Simulation summary

[DFT-PBEsol] fluorite-type SiO2 (space group Fm-3m): E − E(P3221) = 1120 meV per atom
[r2SCAN+D3(BJ)] trigonal Se (space group P3121, trigonal): E − E(P3221) = 0.00 meV per atom